r2SCAN predicts that PtGa in Pnma has an optical reflectivity R at 450 nm of 52 %, an optical reflectivity R at 550 nm of 51 %, an optical reflectivity R at 633 nm of 52 % and an optical reflectivity R at 650 nm of 52 %.
r2SCAN predicts that Ir2AuSi4 in R-3m, #166 has an optical reflectivity R at 450 nm of 47 %, an optical reflectivity R at 550 nm of 43 %, an optical reflectivity R at 633 nm of 49 % and an optical reflectivity R at 650 nm of 51 %.
r2SCAN gives B2 NiGa an optical reflectivity R at 450 nm of 46 %, an optical reflectivity R at 550 nm of 44 %, an optical reflectivity R at 633 nm of 38 % and an optical reflectivity R at 650 nm of 38 %.
r2SCAN predicts that PdPt9In2 in P4/mmm, #123 has an optical reflectivity R at 450 nm of 58 %, an optical reflectivity R at 550 nm of 66 %, an optical reflectivity R at 633 nm of 68 % and an optical reflectivity R at 650 nm of 68 %.
r2SCAN gives Au2AgSn in Fm-3m, #225 an optical reflectivity R at 450 nm of 72 %, an optical reflectivity R at 550 nm of 74 %, an optical reflectivity R at 633 nm of 70 % and an optical reflectivity R at 650 nm of 70 %.
r2SCAN gives NdPtGe2 in Immm an optical reflectivity R at 450 nm of 48 %, an optical reflectivity R at 550 nm of 48 %, an optical reflectivity R at 633 nm of 49 % and an optical reflectivity R at 650 nm of 49 %.
r2SCAN gives LaCu2SiP in I4mm an optical reflectivity R at 450 nm of 50 %, an optical reflectivity R at 550 nm of 47 %, an optical reflectivity R at 633 nm of 48 % and an optical reflectivity R at 650 nm of 48 %.
r2SCAN predicts that SrCa2Zn in P4mm, #99 has an optical reflectivity R at 450 nm of 43 %, an optical reflectivity R at 550 nm of 70 %, an optical reflectivity R at 633 nm of 76 % and an optical reflectivity R at 650 nm of 77 %.
r2SCAN predicts that Y2Ni3IrSi4 in P-4m2, #115 has an optical reflectivity R at 450 nm of 45 %, an optical reflectivity R at 550 nm of 46 %, an optical reflectivity R at 633 nm of 52 % and an optical reflectivity R at 650 nm of 52 %.
r2SCAN gives Sm3Ru2Ge2 in Pbcm, #57 an optical reflectivity R at 450 nm of 53 %, an optical reflectivity R at 550 nm of 55 %, an optical reflectivity R at 633 nm of 55 % and an optical reflectivity R at 650 nm of 55 %.
r2SCAN gives Zn3Al7 in C2/m, #12 an optical reflectivity R at 450 nm of 88 %, an optical reflectivity R at 550 nm of 85 %, an optical reflectivity R at 633 nm of 80 % and an optical reflectivity R at 650 nm of 78 %.
r2SCAN predicts that K2Ag2Au in Immm has an optical reflectivity R at 450 nm of 52 %, an optical reflectivity R at 550 nm of 50 %, an optical reflectivity R at 633 nm of 49 % and an optical reflectivity R at 650 nm of 49 %.
r2SCAN gives AgAu4Ga in Imma, #74 an optical reflectivity R at 450 nm of 56 %, an optical reflectivity R at 550 nm of 77 %, an optical reflectivity R at 633 nm of 84 % and an optical reflectivity R at 650 nm of 84 %.
r2SCAN gives PdPt5Sn2 in Pbam an optical reflectivity R at 450 nm of 58 %, an optical reflectivity R at 550 nm of 64 %, an optical reflectivity R at 633 nm of 64 % and an optical reflectivity R at 650 nm of 64 %.
r2SCAN predicts that Ba5LaPt4 in C2/m, #12 has an optical reflectivity R at 450 nm of 29 %, an optical reflectivity R at 550 nm of 27 %, an optical reflectivity R at 633 nm of 40 % and an optical reflectivity R at 650 nm of 41 %.
r2SCAN predicts that Ba2SrAu3 in P-3m1, #164 has an optical reflectivity R at 450 nm of 14 %, an optical reflectivity R at 550 nm of 43 %, an optical reflectivity R at 633 nm of 48 % and an optical reflectivity R at 650 nm of 48 %.